First-principles data

SrRh2B2N (space group I4/mmm) was studied in r²SCAN, where its closest B–N contact distance equals 1.43 Å, its closest Rh–B contact distance equals 2.22 Å and its closest Sr–N contact distance equals 2.72 Å.
Within r²SCAN, YbRh6P4 (space group P-6) is found to have a closest Rh–P contact distance of 2.29 Å and a closest Yb–P contact distance of 2.90 Å.
C14H8Cl2 (space group P-1) was studied in r2SCAN+rVV10, where its closest C–H contact distance equals 1.08 Å, its closest C–C contact distance equals 1.37 Å and its closest C–Cl contact distance equals 1.74 Å.
Within r2SCAN+U+rVV10, RbCaCrCl6 (space group P-31c) is found to have a closest Cr–Cl contact distance of 2.37 Å, a closest Ca–Cl contact distance of 2.72 Å and a closest Rb–Cl contact distance of 3.23 Å.